1. InGaZnO4 with an amorphous structure, O atom (bonded to 2 In and 1 Ga; 3.82 Å from the defect) at interstitial H (charge -1; as H on metal; nearest metals Zn at 1.6 Å, Zn at 1.7 Å, Ga at 2.5 Å, Ga at 2.8 Å and In at 3.5 Å): r²SCAN (remark: such values missed their lab check; a learned potential made the glass; usually not the lowest form at this charge; includes a lasting rearrangement of the glass) ¹⁷O C_Q 5.54 MHz, asymmetry η_Q of the quadrupole coupling tensor 0.59